First-principles data

r²SCAN+rVV10 predicts that hexagonal Cs2Te2 (cesium telluride) (space group P63/mmc) has a total magnetic moment per atom of 0.00 Bohr magnetons per atom.
HSE06 predicts that RbYMnWO6 (space group P21) has a calculated smallest direct band-gap energy E_g,dir of 3.40 eV.